{"formula": "amorphous SiO2 surface bearing 4.1 OH groups per nm²", "case": "reaction triazole → C2H2N3* + H* (by N-H scission, opening one of the surface's Si-O bonds; triazole = 1,2,4-triazole), 1.45 nm² cell", "xc": "r2SCAN+rVV10", "remark": "not checked against measurements; one patch of a glass that a learned potential made; the slab has a lower form", "reaction energy from the separated reactants to the adsorbed products [eV]": -0.12}
{"formula": "pristine Mo(110)", "case": "reaction MoO2Cl2 → MoO2Cl* + Cl* at a full inhibitor layer of hexanethiol (bound by HexSH → C6H13* + S* + ½ H2; 2.6 per nm²), less one molecule per cell,, 1.54 nm² cell", "xc": "rev-vdW-DF2//r2SCAN+rVV10", "remark": "not checked against measurements", "reaction energy from the separated reactants to the adsorbed products [eV]": -4.31}
{"formula": "CH2CO(a) → CH2C(a) + O(a) on the Pt(111) facet", "xc": "r2SCAN+rVV10//rev-vdW-DF2", "remark": "not checked against measurements", "reaction energy relative to isolated adsorbed species, without coadsorbate interactions [eV]": 0.37}
{"formula": "surface dissociation step CH3N(CH2)CH3* + * → CH3N(CH)CH3* + H* on Al/Rh-terminated RhAl(110)", "xc": "optB88-vdW//rev-vdW-DF2", "remark": "not checked against measurements", "reaction energy relative to isolated adsorbed species, without coadsorbate interactions [eV]": 0.24}